First-principles data

ScPtSi in Pnma by DFT (r2SCAN) => plasma frequency ω_p 3.87 eV, √⟨v_F²⟩ 5.17 ×10⁵ m/s, ρ·λ 17.8 ×10⁻¹⁶ Ω m², minimum plasma frequency 3.02 eV, ω_p,max 5.10 eV, ρ_0λ along the best axis 10.1 ×10⁻¹⁶ Ω m²
MgHfZr₂C in P4/mmm by DFT (r2SCAN) => plasma frequency ω_p 3.79 eV, √⟨v_F²⟩ 4.82 ×10⁵ m/s, ρ·λ 16.7 ×10⁻¹⁶ Ω m², minimum plasma frequency 3.78 eV, ω_p,max 3.81 eV, ρ_0λ along the best axis 15.8 ×10⁻¹⁶ Ω m²